First-principles data

[ωB97M-V//ωB97X-D3(BJ)] gaseous Ni(CO)(OH2), name: aqua(carbonyl)nickel (remark: not checked against measurements): AIE = 6.31 eV
[RPBE//rev-vdW-DF2] CHC* → CH* + C* on Ru(0001): intrinsic activation energy of the surface step, from the adsorbed reactant = 1.05 eV
[ωB97M-V//r2SCAN+rVV10] a-SiO2 with an OH site density of 4.1 sites/nm², reaction O-H* + Mo(PhEt)2 → O-Mo(PhEt)(PhEt·H)* (Mo(PhEt)2 = bis(ethylbenzene)molybdenum) at a full inhibitor layer of bis(dimethylamino)dimethylsilane (bound by SiMe2(NMe2)2 + H* → SiC4H12N* + C2H7N; 2.1 per nm²), less one molecule per cell,, 1.45 nm² supercell (remark: not checked against measurements; one patch of a glass that a learned potential made; the reference layer relaxed to a lower form; the slab has a lower form): energy change of reaction from isolated reactants to adsorbed products = -0.23 eV
[HSE06 ΔSCF on r2SCAN geometries] a-InGaZnO4 (cooling rate 270 K/ps), O atom (of a hydroxyl; neighbours Zn at 2.04 Å (which has 6 O), Zn at 2.06 Å (4 O), In at 2.24 Å (6 O); H at 0.975 Å; 0.98 Å from the defect) at interstitial H (charge +1; as a hydroxyl; nearest metals Zn at 2.4 Å, Zn at 2.5 Å, Ga at 2.6 Å, In at 2.8 Å and Zn at 2.8 Å) (remark: a learned potential made the glass; includes a lasting rearrangement of the glass; without the cell's charged background, about 0.2 eV higher per unit of positive charge): O 1s XPS binding energy shift vs. the mean over O atoms in the defect-free film = 1.72 eV
[harmonic transition-state theory on rev-vdW-DF2] elementary step Al(CH3)2Cl* + * → Al(CH3)Cl* + CH3* on Al-terminated Al3Ta(110) (remark: this method missed its lab check on barriers; the saddle has no imaginary mode on a rigid slab): log10(kf/s⁻¹) at 200 °C = 8.8, log10(kf/s⁻¹) at 300 °C = 9.6, log10(kf/s⁻¹) at 400 °C = 10.1, log10 kb (s⁻¹ per site, unit coverages) at 300 °C = 10.2, log₁₀ of the surface reaction probability per collision from the gas phase at 300 °C = 0.0
[RPBE at r2SCAN's lattice] beta-silicon nitride, P_Si-C_Si associate, charge 0, C1 symmetry, local vibrational mode: the 2nd highest of 4, mostly of atoms other than the defect's P and C, in a phonon gap (remark: its lab check passed, but had no case like this): harm. freq. = 829 1/cm
[r2SCAN+rVV10] CH3–Si(111) with 100% coverage of the atop sites, surface Si atom (bonded to 3 Si, and to O of the adsorbate; 2.7 Å below the adsorbate-free surface's top heavy atom) beside reacted H2O2 (split into H2O (with no bond to the surface) and O (on Si)), θ = 0.87 nm⁻² (remark: other products may be lower): minimum Si–Si bond length = 2.32 Å, longest Si-Si bond distance = 2.36 Å, silicon–oxygen bond distance to the adsorbate = 1.65 Å
[r2SCAN+rVV10] clean (001) surface of C54-type TiSi2, inhibitor layer of 3-hexyne (bound by hexyne → C6H9* + H*), inhibitor coverage 0.6 nm⁻² (molecules), 1.57 nm² cell (remark: the slab has a lower form): θ_vdW = 0.24, maximum gap diameter, d_max = 8.4 Å, mean vertical distance from the surface to the molecules' topmost atoms = 4.3 Å
[scalar-relativistic r2SCAN] an isolated pair of neutral Pd and La atoms, lowest electronic state found: E(next) − E(lowest) for the electron configurations found at R = 1.6 Å = 0.15 eV, E(next) − E(lowest) for the electron configurations found at R = 1.8 Å = 0.07 eV, E(next) − E(lowest) for the electron configurations found at R = 2 Å = 0.14 eV, E(next) − E(lowest) for the electron configurations found at R = 2.2 Å = 0.09 eV
[PBEsol + Boltzmann transport with a constant relaxation time] γ-NiZrH3, at the r2SCAN equilibrium geometry, lattice constants ordered a < c < b (remark: the same calculation in r2SCAN missed its lab check on Hall coefficients for a constant mean free path; a component's sign depends on the scattering that is assumed): weak-field ordinary Hall coefficient at 295 K with the magnetic field along the a axis = 0.049 ×10⁻¹⁰ m³/C, low-field ordinary Hall constant at 295 K for a field applied along the b direction (positive if hole-like) = -0.199 ×10⁻¹⁰ m³/C, 295 K low-field ordinary Hall coefficient (B along c, electrons negative, holes positive) = 2.04 ×10⁻¹⁰ m³/C, 295 K ordinary Hall coeff. (low field, avg. over directions, − for electrons, + for holes) = 0.629 ×10⁻¹⁰ m³/C
[ωB97M-V/SMD//B3LYP-D4 with no outer waters] [Sn(C2H4NO2)(H2O)2]⁺(aq), distorted seesaw, singlet, ligand bound by 1 amine N and 1 carboxyl O; ligand, in any protonation state: glycinate: HOMO level = -9.825 eV, lowest virtual orbital energy εL (possibly a diffuse state) = 0.443 eV, implicit solvation energy = -386.2 kJ mol⁻¹, dipole moment about the center of mass = 15.45 D
[optB88-vdW//rev-vdW-DF2] the reaction CH4* → CH3* + H* on Mo(321) precovered with 5.4 C per nm², 1.11 nm² cell (remark: not checked against measurements; the surface itself rearranges; the layer rearranges into a lower form than its reference; the layer has a lower arrangement that the search missed): reaction energy at infinite separation of the adsorbed species = -1.13 eV